{"compound": "ordered Ge₀.₇₅Si₀.₂₅", "space_group": "R3̄m", "method": "GGA-PBEsol", "lattice constant a [Å]": 3.975, "lattice constant c [Å]": 38.92}
{"compound": "LaAgPbSb", "space_group": "P4/nmm", "system": "silver-site cadmium (Cd(Ag)), substitution level 1/8", "method": "GGA-PBE", "lattice constant a [Å]": 4.664, "lattice constant c [Å]": 10.18, "mean distance from the doped site to its 12 nearest neighbours [Å]": 3.270, "change in volume per atom [%]": 0.427}